Calculated properties

1. Rh4NiSi2 (space group No. 166): PET-OMat-S (machine-learned potential) elastic constant C44 94.98 GPa, Poisson's ratio (Hill average) 0.322, longitudinal speed of sound in a polycrystal 5.893 km/s, transverse speed of sound in a polycrystal 3.021 km/s, elastic Debye temperature 422.2 K
2. ordered LaTa2Si0.5Ge1.5C (space group No. 107): DFT-r2SCAN formation energy -0.7 eV/atom